formula & space group & functional & DOS near EF (about ±0.2 eV) [states/eV per atom] & mean carrier speed at the Fermi energy [10⁵ m/s] \\
\hline
TaNbC2 & P4/mmm & WC & 0.336 & 8.639 \\